Formula; Space group; Method; Total spin magnetic moment with spin-orbit coupling [μB per formula unit]
Y5PtCu2 intermetallic; I4/mcm; r²SCAN; 1.48
Ti4BiSb; Cmmm; r²SCAN; 1.65
Fr2AlTe3O12; R-3m; r²SCAN; 1.00
thallium cadmium neptunium oxide (Tl3CdNp2O9); P-3m1; r²SCAN; 0.94
tungsten oxide (W3O8); Cmmm; r²SCAN+U; 1.94
Sc11Ru4Sn9 intermetallic; Cmmm; r²SCAN; 1.69
scandium palladium telluride (Sc7Pd2Te2); Imm2; r²SCAN; 0.07
titanium tantalum antimonide (Ti2TaSb); Ama2; r²SCAN; 1.64
manganese iridium germanide (Mn3IrGe); P213; r²SCAN; 3.49
nickel ruthenium antimonide (NiRu3Sb8); P2/m; r²SCAN; 0.57
manganese iridium silicide (Mn3IrSi); P213; r²SCAN; 3.42
m = 5 monophosphate tungsten bronze (W5O11(PO4)2); P21/c; r²SCAN+U; 1.81
Cs2ThPu3O12; C2/m; r²SCAN; 5.62
tantalum vanadium oxide (TaV2O6); Amm2; r²SCAN+U; 3.00
TaNi9In2 intermetallic; P4/mmm; r²SCAN; 0.68
silver gallium tin selenide (Ag2GaSnSe4); I-4; r²SCAN+rVV10; 0.39